{"compound": "thermal ALD of PtSi on Si-terminated PtSi(011) (axes b < a < c) from PtCl2(CO)2, then SiH2Cl2", "system": "doses: 10 Pa for 2 s then 100 Pa for 10 s, with 5 s purges", "method": "a mean-field microkinetic model on r2SCAN+rVV10//rev-vdW-DF2 (worse than guessing on published processes)", "remark": "this model missed its lab check; growth from the precursor alone may be false; the model has no sink for the precursor's carbon, so any that stays limits growth; some by-products' volatility is assumed; saturation is unsure, as dense layers rebuild the surface; self-limited growth; the amount may depend on the film's assumed reach", "net Pt GPC at 400 °C [atoms/nm²]": 5.2, "net Si GPC at 400 °C [atoms/nm²]": 4.3}